formula & system & theory & remark & thermochemical threshold energy at 0 K [eV] \\
\hline
gas-phase dissociative ionization e⁻ + NiCp(OH) → NiCp⁺ + OH + 2 e⁻ & - & r²SCAN-D4//ωB97X-D3(BJ) & not checked against measurements & 10.95 \\
the gas-phase dissociative electron attachment e⁻ + ZnMe(nPr) → Zn(nPr) + CH3⁻ & - & ωB97M-V//ωB97X-D3(BJ) & not checked against measurements & 3.05 \\
the gas-phase dissociative ionization e⁻ + GaMe3(CO) → GaMe2(CO)⁺ + CH3 + 2 e⁻ & - & ωB97M-V//ωB97X-D3(BJ) & not checked against measurements & 8.87 \\
gas-phase dissociative electron attachment e⁻ + GaMe2(SiH3) → GaMe2 + SiH3⁻ & - & B2GP-PLYP-D3(BJ)//ωB97X-D3(BJ) & not checked against measurements & 1.70 \\
gas-phase dissociative electron attachment e⁻ + nHexNH2 → NH2CH2CH2CH2CH2 + C2H5⁻ & parent molecule: hexylamine & ωB97M-V//ωB97X-D3(BJ) & not checked against measurements & 3.97 \\
gas-phase ion-pair process e⁻ + SnH(NH$_2$)$_2$ → SnH(NH$_2$)⁺ + NH$_2$⁻ + e⁻ & - & PBE0-D3(BJ)//ωB97X-D3(BJ) & not checked against measurements & 9.47 \\
gas-phase dissociative electron attachment e⁻ + YCl3(NHMe2) → YCl3⁻ + HNMe2 & - & r²SCAN-D4//ωB97X-D3(BJ) & not checked against measurements & 0.08 \\
gas-phase dissociative ionization e⁻ + AlMe2F → AlMe2 + F⁺ + 2 e⁻ & - & PBE0-D3(BJ)//ωB97X-D3(BJ) & not checked against measurements & 24.09 \\
gas-phase ion-pair formation e⁻ + BF3(py) → BF3⁻ + pyridine⁺ + e⁻ & py: pyridine & r²SCAN-D4//ωB97X-D3(BJ) & not checked against measurements & 10.25 \\
gas-phase electron-impact dissociative ionization C$_2$F$_5$ + e⁻ → CF$_2$⁺ + CF$_3$ + 2e⁻ & parent molecule: pentafluoroethyl radical & ωB97M-V//ωB97X-D3(BJ) & not checked against measurements & 13.77 \\
the gas-phase dissociative electron attachment e⁻ + SnH2Et → SnH2 + C2H5⁻ & - & B2GP-PLYP-D3(BJ)//ωB97X-D3(BJ) & not checked against measurements & 1.86 \\
C$_2$F$_3$⁻ + Cl dissociation channel of electron attachment to an isolated C$_2$F$_3$Cl molecule & parent molecule: chlorotrifluoroethylene & ωB97M-V//ωB97X-D3(BJ) & not checked against measurements & 1.80 \\
the gas-phase dissociative ionization e⁻ + MoO2(NMe2) → MoO(NMe2)⁺ + O + 2 e⁻ & - & B2GP-PLYP-D3(BJ)//ωB97X-D3(BJ) & not checked against measurements & 13.95 \\
gas-phase dissociative ionization e⁻ + SiMeF3 → SiMeF2 + F⁺ + 2 e⁻ & - & ωB97M-V//ωB97X-D3(BJ) & not checked against measurements & 24.50 \\
gas-phase dissociative electron attachment e⁻ + GeHEt2 → GeHEt⁻ + C2H5 & - & r²SCAN-D4//ωB97X-D3(BJ) & not checked against measurements & 0.94 \\
the gas-phase dissociative electron attachment e⁻ + ZnEt2(OMe2) → ZnEt(OMe2)⁻ (as loosely held pieces) + C2H5 & - & r²SCAN-D4//ωB97X-D3(BJ) & not checked against measurements & 1.96 \\